First-principles data

Task: estimate the HSEsol result for a neutral missing silicon atom (site 4 of 5) in Ge₄Si₅C₃ in P3m1 (48-atom cell).
Answer: electronic density of states near the Fermi level (within about 0.4 eV) 0.100 states/eV per atom

Task: estimate the LDA (VWN) result for iron at the copper position in NbIr₂Cu in I4/mmm (20% Fe).
Answer: electronic density of states near the Fermi level (within about 0.4 eV) 0.713 states/eV per atom, spin polarization near the Fermi level -7.27 %, net magnetic moment of the simulation cell (spin only) 2.428 Bohr magnetons and highest spin magnetic moment among all atomic sites 2.175 Bohr magnetons

Task: estimate the HISS+SOC result for RbKBi₂O₄(1 0 0) surface in C2 (9.8 Å film).
Answer: calculated band gap 3.50 eV

Task: estimate the r2SCAN meta-GGA result for Ni₂CuAl₂ in R3m.
Answer: length of lattice vector a 2.670 Å, c-axis length 29.50 Å, density ρ 6.427 g/cm3, ⟨d_NN⟩ 2.470 Å and smallest interatomic separation 2.449 Å

Q: What does r2SCAN meta-GGA give for TbIrSi₃ in I4mm?
A: The electronic density of states near the Fermi level (within about 0.4 eV) is 0.628 states/eV per atom, the spin polarization near the Fermi level is -57.59 % and the highest spin magnetic moment among all atomic sites is 5.949 Bohr magnetons.

Task: estimate the DFT (PBEsol) result for MgYSc₄(1 0 1) surface in P4/mmm (9.6 Å film).
Answer: specific surface energy 1.23 J m⁻²

Q: What does HSE06 hybrid DFT give for Ca₂Ti₂SnO₈(1 1 0) surface in C2/m (10.5 Å film)?
A: The ionization potential (IP) is 7.15 eV.

Q: What does HSE06 hybrid DFT give for Ba₂CdZnO₂S₂(11-20) surface in P3m1 (6.1 Å film)?
A: The calculated direct band gap is 3.298 eV.

Task: estimate the vdW-DF-cx result for Ti₄Co₃(0001) surface in P6₃/m (4.2 Å film).
Answer: electronic density of states near the Fermi level (within about 0.2 eV) 1.023 states/eV per atom

Task: estimate the PBEsol+D3 result for Mg₃Zn₃Se₄O₂ in R32.
Answer: volume per atom 19.3 A^3/atom

Q: What does PBEsol+DMFT give for Fe substituting for Ag (6-fold site) in Ag4TeO4S in P213 (1 in 16)?
A: The maximum dynamically screened moment of a d shell in the paramagnetic state is 2.917 Bohr magnetons and the largest unscreened (instantaneous) d-shell local moment is 2.973 Bohr magnetons.

Task: estimate the DFT (PBEsol) result for Li₂SOH₂ in Pmn2₁.
Answer: polycrystalline P-wave velocity 5.373 km/s, aggregate shear-wave velocity V_S 2.596 km/s and Debye characteristic temperature from elastic data 394.2 K

Q: What does HSE06 hybrid DFT give for dimagnesium silicide (Mg₂Si) in Pnma?
A: The electronic density of states near the Fermi level (within about 0.4 eV) is 0.130 states/eV per atom.

Task: estimate the DFT (PBEsol) result for HgTl(1 1 0) surface in Pm-3m (13.3 Å film).
Answer: electronic density of states near the Fermi level (within about 0.2 eV) 0.437 states/eV per atom

Q: What does vdW-DF give for La₂YNi in P4mm?
A: The electronic density of states near the Fermi level (within about 0.2 eV) is 1.339 states/eV per atom and the mean Fermi velocity ⟨v_F⟩ is 2.977 10⁵ m/s.

Task: estimate the r²SCAN+SOC result for lead at the tin position in Sc₆AlSn in P4/mmm (1 in 4).
Answer: electronic density of states near the Fermi level (within about 0.4 eV) 1.434 states/eV per atom